crystal; space group; system; theory; remark; result; measured
Y5Sn4; Pnma; -; r2SCAN; -; average energy of a set of vacancies 1.72 eV; -
Mg6CdIn; P-6m2; -; r2SCAN; -; magnetic moment per atom 0.00 Bohr magnetons per atom; -
Ir2Zn2B; Cmcm; -; r2SCAN; -; "shear modulus μ 84 GPa; Young's modulus (Y) 222 GPa"; -
Ba2ZnO3; C2/c; (010) face; r2SCAN+rVV10; -; IP 2.43 eV; -
Sb2Se2S; R-3m; Cl on Se's site; a hydrogen-like model (on r2SCAN+rVV10's band mass); a hydrogen-like estimate; "defect donor level below the conduction band edge 0.00 eV; deepest defect energy level (above the VBM or below the CBM, whichever is closer) 0.00 eV"; -
ilmenite-type LiNbO3; R-3; (0001) surface; r2SCAN; -; "depth of the conduction band minimum below the vacuum level in semilocal DFT 2.45 eV; IE (semilocal DFT) 6.97 eV"; LiNbO3 (R3c): electron affinity 1.5 eV
Fe19Si12O48; P-1; (1-10) face; r2SCAN; -; surface energy per unit area 0.85 J m-2; -
Mn5Al8; I-43m; -; r2SCAN; -; "shear modulus μ 72 GPa; Young's modulus (Y) 175 GPa"; -
TiCrC2; P63/mmc; -; PBEsol; -; magnetic moment per atom 0.00 Bohr magnetons per atom; -
Ho2GaTe; Cmcm; -; r2SCAN+rVV10; -; compression modulus 73 GPa; -
Tl3AgTe2; P21/c; -; the study of doping limits (r2SCAN+rVV10, against HSE06's band edges); -; "n-type doping limit below the conduction band minimum 0.18 eV; p-type dopability limit above the valence band edge 0.07 eV"; -
chalcopyrite CuBSe2; I-42d; (110) face; PBEsol; -; IP 5.14 eV; -
Sr6YGa(BO3)6; R-3; -; HSE06; -; calculated band-gap energy 6.46 eV; -
Ca3Ga3NbSi2O14; P321; -; HSE06; -; calculated band-gap energy 5.41 eV; -
Sr2Nb16PO28; Pm; nonmagnetic calculation; r2SCAN; -; "density 6.08 g/cc; cohesive energy Ec 6.64 eV/atom; density of states at the Fermi level 0.17 per eV per atom"; -
LuNi5; P6/mmm; (10-10) face; r2SCAN; -; Ead (intact H2O, r2SCAN) -0.89 eV; -